r2SCAN on r2SCAN+rVV10 geometries run on TMS-functionalized α-cristobalite SiO₂(101) with 2.4 O-TMS and 2.4 OH per nm², C atom (in C5H2F6O2; bonded to 2 C and O) of reacted hexafluoroacetylacetone (enol) (turned into C6H5F6O2 (with CH3 from the slab, on Si)), coverage 0.61 × 10¹⁴ cm⁻² (remark: one of several forms of this termination; other products may be lower) finished: ground-state partial charge on C from Bader analysis = 0.43 e, q_Bader(C) with the core hole (hole charge included) = -0.55 e, number of electrons gained by the adsorbate on core-hole formation from Bader analysis, which overestimates the charge transfer = 0.19